Calculated properties

Formula & Space group & Case & Method & Result \\
\hline
HfZr5N6 & P2/m & -1.2% biaxial strain in the (001) plane & PBEsol & cell volume per atom 11.6 Å3/atom \\
La$_2$Mn$_2$O$_3$Se$_2$ & #139 & uniaxially strained by -3% along [100], zero transverse strain & PBEsol & net spin moment 0.00 Bohr magnetons per atom \\
CoPd2Pt & Cm & - & PBE & avg. NN distance at the Pt site (12 neighbors) 2.734 angstrom \\
TiMoN$_2$ & #187 & biaxial ε$_∥$ = -2%, (10$\bar{1}$0) plane & optB88-vdW & N(E) within ~0.2 eV of E$_F$ 0.371 states/eV per atom; Fermi velocity averaged over the Fermi surface 2.218 10⁵ m/s \\